Compound	Space group	Functional	La–O nearest-neighbor distance [Å]	La–Y nearest-neighbor distance [Å]
La3OY	Pm-3m, No. 221	r2SCAN+rVV10	2.58	3.65